film of GaSe (0001) [P6₃/mmc] on monoclinic ScAl₃N₄ (010) [wurtzite (11-20)]
functional: r2SCAN+rVV10
work of separation W_sep: 0.340 J m⁻²
shortest nearest-neighbour distance across the interface: 2.99 angstrom
interface dipole: 0.0351 eV